compound, system, theory, remark, shortest bond from adsorbate S to surface Ir [Å]
"COS adsorbed on Ir(111), with a quarter layer of O in fcc hollows (2×2)", "coverage 0.98 per nm², intact", rev-vdW-DF2, "at best metastable, as a reacted form is lower in r2SCAN+rVV10", 2.30